When the aqueous conversion of [NbO(C2H3O2)(OH)2(H2O)2] (distorted octahedral, singlet, ligand bound by 1 carboxyl O) to [NbO(C2H3O2)(OH)2] (square pyramidal, singlet, ligand bound by 2 carboxyl O) (balanced by liquid water; ligand, in any protonation state: acetate) is calculated with ωB97M-V/SMD//B3LYP-D4 with no outer waters (remark: not checked against measurements), the standard free energy change ΔG° at 25 °C is 4.4 kJ mol⁻¹.

When SiH$_3$SiH$_2$SiH$_2$ on NiSi(111) with mixed Ni/Si termination and an iPr-amd precoverage of 1.3 per nm² (1.54 nm² cell, iPr-amd: N,N'-diisopropylacetamidinate) is calculated with r2SCAN+rVV10//rev-vdW-DF2 (remark: the same calculation in rev-vdW-DF2 missed its lab check on clean surfaces; the clean surface's cell may differ in width), the ΔE$_{ads}$ relative to the clean surface (positive = weaker adsorption) is 0.00 eV.

We ran r2SCAN on Sn migration by the interstitial mechanism in zinc-blende GaP (F-43m) (path: the lowest for long-range travel, charge +2) (remark: a rival form or path lies close; not checked against measurements) and found that its activation energy for migration under hydrostatic strain, volume change -1.5% is 1.285 eV, its activation energy for migration under hydrostatic strain, volume change +1.5% is 1.295 eV, its diffusion barrier with -2% equibiaxial strain applied in the (001) plane (most favourable orientation) is 1.183 eV, its diffusion barrier with +2% equibiaxial strain applied in the (001) plane (most favourable orientation) is 1.236 eV, its diffusion barrier for the most favourable orientation under uniaxial [110] loading, strain -1% is 1.250 eV and its diffusion barrier for the most favourable orientation under uniaxial [110] loading, strain +1% is 1.269 eV.

We ran r2SCAN-D4/SMD//B3LYP-D4 on Si–N bond rupture upon H$_3$PO$_4$ attack on the silicon nitride model compound Si(NH$_2$)$_3$-NH$_2$ in aqueous media (plus 4 explicit H2O, etchant conc. 1 M, proceeding associatively) (remark: this method missed its lab check) and found that its G$_{rel}$ (TS4, Si-O formation, 25 °C, zero at separated reactants) is -40.5 kJ mol⁻¹, its free energy of the adduct INT4 relative to the isolated reactants at 25 °C is -108.5 kJ mol⁻¹, its ΔG(TS5) vs. separated reactants (H transfer, 25 °C) is -80.3 kJ mol⁻¹, its free energy of intermediate 5 (adduct) at 25 °C with respect to the separated reactants is -138.1 kJ mol⁻¹, its G(TS6, Si-N breaking) − G(separated reactants) at 25 °C is -87.5 kJ mol⁻¹ and its ΔG$_{PC}$ relative to isolated reactants (T = 25 °C) is -149.6 kJ mol⁻¹.